* Ru2Ti (Fd-3m, no. 227), on the lattice of TiCo2: r²SCAN nearest-neighbor distance averaged over all atoms 2.460 angstrom, average of the 6 shortest interatomic distances from the Ru site 2.326 angstrom
* AlGa3P2Sb2 (P3m1, no. 156): GGA-PBEsol lowest zone-centre optic mode frequency (negative when imaginary) 35.33 cm^-1
* SrCd2As2 (P-3m1, no. 164): SOGGA lowest zone-centre optic mode frequency (negative when imaginary) 61.12 cm^-1
* TaFeCSe2 (P3m1, no. 156): BEEF-vdW density of states within about 0.2 eV of the Fermi energy 0.435 states/eV per atom, Hill-averaged shear modulus GH 23.60 GPa, VRH-averaged elastic modulus E 57.46 GPa, elastic constant C11 176.1 GPa, elastic constant C12 30.85 GPa, elastic constant C13 6.90 GPa
* BaH2 (Pnma, no. 62): r²SCAN K0 31 GPa
* OsFrF6 (R-3m, no. 166), -2% biaxial strain in the (10-10) plane: r²SCAN net magnetization 0.38 μB per atom
* VK2I3F (Immm, no. 71): PBEsol+DMFT largest local d moment surviving at long times in the paramagnet 2.989 μ_B, largest instantaneous d-electron local moment 3.043 μ_B
* Hf2TaIrO8 (Cmm2): GGA-PBEsol hole effective mass mh* harmonically averaged over directions 1.596 m₀, Hill-averaged shear modulus GH 81.00 GPa, VRH-averaged elastic modulus E 218.6 GPa, polycrystalline Poisson's ratio ν (Hill average) 0.349, longitudinal sound speed in the polycrystalline material 5.915 km/s
* CaRhP (I41md): r2SCAN+rVV10 ΔEf -1.11 eV/atom
* ordered Si0.5Ge0.5 (Pmma, no. 51), +4.5% biaxial strain in the (010) plane, other dimensions held: revM11 (remark: doubtful: the step to a band edge, which was taken from another method's bands, may not hold here) calculated minimum direct energy gap 4.699 eV
* Ni3W (Pm-3n, no. 223): SevenNet-l3i5 (machine-learned potential) ΔEf -0.02 eV/atom
* Ti4AuAg (Cmmm): SevenNet-0 (machine-learned potential) (remark: without LO-TO splitting) highest phonon wavenumber at q = 0 (without LO–TO splitting) 263 cm^-1
* Nb3HfTa4C4 (P1, no. 1): r²SCAN density of states within about 0.4 eV of the Fermi energy 0.402 states/eV per atom, Hill-averaged shear modulus GH 121.0 GPa, VRH-averaged elastic modulus E 310.7 GPa, maximum zone-centre vibrational frequency of the computational cell 664.9 cm^-1, ΔE_mix vs. C2/m TaNbC and C2/m TaHfC -1.279 meV/atom, polycrystalline Poisson's ratio ν (Hill average) 0.283
* GaCuPt2 (P4/mmm, no. 123): r2SCAN+rVV10 atomic volume 13.8 A^3/atom
* TiZnN2 (I-42d, no. 122): WC ΔEf -1.23 eV/atom
* Pd4AuSn (C2/m): HSE06 lowest zone-centre optic mode frequency (negative when imaginary) 94.15 cm^-1